With r2SCAN+rVV10, we obtain for the (10-10) surface of LiBa2BiTe [P63/mmc] a surface energy of 0.5 J/m2.